Computed values

crystal  space group  case  functional  remark  result
AsS₂  C2  two-dimensional (2D) nanosheet, 3 layers  HSE06+D3  -  computed lowest direct band-gap energy E_dir 3.213 eV; directionally averaged hole effective mass (harmonic mean) 0.585 m_e
B₅SbAs₄  R3m  (112̄0) face, 5.2 Å film  DFT-PBEsol  -  WF 5.4 eV
FeMoV₆  Pm3̄  -  DFT (LDA)  -  DOS within ~0.4 eV of EF 1.125 states/eV per atom
RuTi₅  P6₃/mmc  -  DFT-PBEsol  -  compression modulus 137 GPa
Mg₄STe₃  Pmm2  neutral missing S atom, 32-atom cell, from the pure elements  hybrid DFT (HSE06)  doubtful: it includes the strain energy of another functional's geometry  defect formation enthalpy ΔHf 4.5 eV
Al₅PdY  P4/mmm  -  DFT (r2SCAN)  -  DOS within ~0.4 eV of EF 0.282 states/eV per atom
InGeGaTe3  P3m1  -  DFT (LDA)  -  DOS within ~0.4 eV of EF 0.395 states/eV per atom
HgCd₂Mg₃S₆  Cm  Au at the Cd position (site 2 of 2), 1 in 6  r2SCAN+D4  -  total spin moment ms of the cell 1 Bohr magnetons; maximum local spin moment 0.258 Bohr magnetons
ZrSSe  P2/m  two-dimensional (2D) nanosheet, 1 layer  vdW-DF3-opt2  -  ionization energy 6.0 eV
Hg₄S₂SeTe  I4̄2m  I at the Te position, 1 in 4  hybrid DFT (HSE06)  doubtful: it includes the strain energy of another functional's geometry  substitution energy 0.2 eV
YCu3Ga2  P63/mmc  Si substituting for Ga, 1 in 12  DFT (r2SCAN)  -  cell parameter a 4.094 Å; lattice parameter c 13.18 Å; average distance from the impurity site to the 10 nearest atoms 2.660 Å; relative change in volume per atom -0.511 %
WTaSe₄  P6̄m2  neutral antisite Se on the W sublattice, 24-atom cell  rev-vdW-DF2  -  DOS within ~0.4 eV of EF 0.539 states/eV per atom
VMoS₃Te  P6̄m2  W at the Mo position (next to 6 S), 1 in 6  rVV10  -  substitution energy 0.2 eV
ZrNiGe  P63mc  (11-20) surface, 4.1 Å film  DFT (r2SCAN)  -  WF 4.4 eV
MnScO₃  P2₁/c  -  PBEsol+DMFT  not the ground state  largest lasting magnetic moment of any d shell in the paramagnetic regime 3.887 Bohr magnetons; max. d-shell μ_inst 3.972 Bohr magnetons
CuRh₉Ti₂  P4/mmm  neutral H interstitial defect, 48-atom cell  DFT (r2SCAN)  -  maximum atomic displacement in the host lattice 0.028 Å
Al₂GaInO₆  C2/c  -  rMS-RPBEl  doubtful: it includes the strain energy of another functional's geometry  formation energy from the elements -2.1 eV per atom
alpha-NiS  P63/mmc  P substituting for S, under -1.5% of biaxial strain in the (0001) plane, 16.7% P  DFT-PBEsol  -  DOS within ~0.4 eV of EF 0.626 states/eV per atom
beta-GaS  -  Zr at the Ga position, 1 in 16  r2SCAN+D3(BJ)  doubtful  lattice parameter c 15.59 Å
Al₄ScLa  F4̄3m  -  DFT (r2SCAN)  -  formation energy from the elements -0.5 eV per atom
ZnAg₂La  R3̄m  (112̄0) face, 4.6 Å film  r2SCAN+SOC  -  DOS within ~0.2 eV of EF 0.924 states/eV per atom
AlSc₅N₆  Cmmm  (010) face, 6.6 Å film  hybrid DFT (HSE06)  -  computed lowest direct band-gap energy E_dir 1.616 eV
Pd2Si  P31m  Li substituting for Si (site 2 of 2), 1 in 9  AM05  doubtful: it includes the strain energy of another functional's geometry  substitution energy 1.3 eV
Cd₃MgSeTe₃  Amm2  As at the Se position, 1 in 4  mBEEF  doubtful: it includes the strain energy of another functional's geometry  substitution energy 2.1 eV